[r²SCAN] Fe-Ga compound Fe7Ga [No. 139]: DOS within ~0.2 eV of E_F = 0.532 states/eV per atom, spin polarization near the Fermi level = -35.37 %, Voigt–Reuss–Hill shear modulus = 58.36 GPa, Hill Young's modulus E_H = 156.9 GPa, single-crystal elastic constant C11 = 285.0 GPa, single-crystal elastic constant C12 = 90.38 GPa
[HSE06] La4Ru4AlGa [C2]: DOS within ~0.2 eV of E_F = 0.308 states/eV per atom
[r²SCAN] copper tungsten silicide (Cu5WSi4) [No. 123] (remark: doubtful): DOS within ~0.2 eV of E_F = 0.436 states/eV per atom
[rVV10] NbHf2Te3SSe2 [No. 8]: DOS within ~0.2 eV of E_F = 0.479 states/eV per atom, Voigt–Reuss–Hill shear modulus = 19.54 GPa, Hill Young's modulus E_H = 48.83 GPa, Hill-averaged Poisson ratio = 0.250
[PBEsol] Co-Pd compound CoPd2 [No. 71], ε_biax = +2.25% in the (001) plane, all other strains zero: DOS within ~0.2 eV of E_F = 1.012 states/eV per atom, ⟨v_F⟩ = 3.129 10⁵ m/s, spin polarization near the Fermi level = -72.78 %, max. atomic spin moment m_s = 2.057 μB, magnetocrystalline anisotropy energy E_MCA (positive favors an easy axis) = 0.042 meV/atom, magnetocrystalline anisotropy energy per unit volume (positive values favor an easy axis) = 0.486 MJ/m³
[LDA+SOC] Sc2Fe3Ir [R-3m], spins parallel: DOS within ~0.2 eV of E_F = 0.985 states/eV per atom, max. atomic spin moment m_s = 1.448 μB, largest single-atom μ_orb (magnitude) = 0.080 μB
[LDA] tantalum tungsten titanium sulfide (TaWTiS6) [No. 8]: DOS within ~0.2 eV of E_F = 0.431 states/eV per atom
[vdW-DF-cx] Ca3LaSe4 [Cmmm]: DOS within ~0.2 eV of E_F = 0.283 states/eV per atom
[revTPSS] PtAu5 [P-62m]: DOS within ~0.2 eV of E_F = 0.333 states/eV per atom
[PBEsol] scandium titanium aluminum oxide (ScTi2AlO6) [No. 146], keeping the ScTi2VO6 lattice: DOS within ~0.2 eV of E_F = 0.441 states/eV per atom, spin polarization near the Fermi level = 83.27 %, max. atomic spin moment m_s = 0.845 μB
[v2-sregTM] Zr4O2SbS [No. 187], sheared by +2.25% between the [0001] and [1-100] axes: DOS within ~0.2 eV of E_F = 0.500 states/eV per atom
[AM05] technetium copper fluoride (TcCuF6) [No. 148], +1.5% biaxial strain parallel to (0001) (remark: doubtful: the average over energy may be far from the value at the Fermi level itself, and can even change the other way): DOS within ~0.2 eV of E_F = 1.527 states/eV per atom
[vdW-DF-C09] TlGaSTe [No. 156]: DOS within ~0.2 eV of E_F = 0.131 states/eV per atom
[TM] Nb2Re7 [P-3m1]: DOS within ~0.2 eV of E_F = 0.816 states/eV per atom
[r²SCAN] Mo4AlSn [I422]: DOS within ~0.2 eV of E_F = 0.834 states/eV per atom, Voigt–Reuss–Hill shear modulus = 38.88 GPa, Hill Young's modulus E_H = 108.4 GPa, single-crystal elastic constant C11 = 210.4 GPa, single-crystal elastic constant C12 = 196.0 GPa, single-crystal elastic constant C13 = 106.6 GPa
[optB86b-vdW] MnP-type RhGe, sheared by +1.5% between the [010] and [001] axes: DOS within ~0.2 eV of E_F = 0.485 states/eV per atom, strain-induced change in total energy = 0.772 meV/atom, stress in shear = 1.079 GPa
[r²SCAN] Hf2V3Co [R-3m], at 10 GPa: DOS within ~0.2 eV of E_F = 0.655 states/eV per atom
[PBEsol] Pb2Ge3C [No. 8], under 4 GPa: DOS within ~0.2 eV of E_F = 0.132 states/eV per atom
[HSE06] Cd-Pd-Ga-Al compound Cd4Pd2GaAl [No. 187]: DOS within ~0.2 eV of E_F = 0.183 states/eV per atom
[rev-vdW-DF2] ReSeTe, 2D form: DOS within ~0.2 eV of E_F = 0.704 states/eV per atom
[WC] MgSnSe2 [P-6m2]: DOS within ~0.2 eV of E_F = 0.049 states/eV per atom
[HSE06] B19 WIr, sheared by +1.12% between the [001] and [100] axes: DOS within ~0.2 eV of E_F = 0.489 states/eV per atom, ⟨v_F⟩ = 6.433 10⁵ m/s
[SCAN] RhNiAgAl3 [Amm2]: DOS within ~0.2 eV of E_F = 0.340 states/eV per atom
[PBEsol] YCuGe [P-6m2]: DOS within ~0.2 eV of E_F = 0.538 states/eV per atom, ⟨v_F⟩ = 5.168 10⁵ m/s
[PBEsol] Co-Cu-Ni compound Co4Cu5Ni [No. 10]: DOS within ~0.2 eV of E_F = 1.113 states/eV per atom, spin polarization near the Fermi level = -65.83 %, max. atomic spin moment m_s = 1.644 μB
[r²SCAN] Zr-Pd-In compound Zr4Pd5In [No. 123], +2% [110] uniaxial strain, lateral dimensions fixed: DOS within ~0.2 eV of E_F = 0.894 states/eV per atom, strain-induced change in total energy = 3.806 meV/atom, uniaxial normal stress (compression negative) = 3.157 GPa
[HSE06] calcium iridium indium germanide (Ca2Ir4InGe3) [No. 115], -3.6% [001] uniaxial strain, lateral dimensions fixed (remark: doubtful): DOS within ~0.2 eV of E_F = 0.325 states/eV per atom
[PBEsol] Ce-Ag-Cd compound CeAgCd [No. 189], keeping the CeCuCd lattice: DOS within ~0.2 eV of E_F = 2.190 states/eV per atom
[r2SCAN+SOC] tin titanium hydride (SnTiH6) [No. 225]: DOS within ~0.2 eV of E_F = 0.803 states/eV per atom, max. atomic spin moment m_s = 1.468 μB, largest single-atom μ_orb (magnitude) = 0.065 μB
[BEEF-vdW] Ca-Mg compound Ca5Mg [No. 12]: DOS within ~0.2 eV of E_F = 1.146 states/eV per atom
[rev-vdW-DF2] Hf2ZrSe4Te2 [No. 8], under 8 GPa: DOS within ~0.2 eV of E_F = 0.263 states/eV per atom
[PBEsol+SOC] Zn-Pr-Bi compound Zn3PrBi2 [No. 164], keeping the Li3PrBi2 lattice: DOS within ~0.2 eV of E_F = 1.410 states/eV per atom, max. atomic spin moment m_s = 1.998 μB, largest single-atom μ_orb (magnitude) = 1.564 μB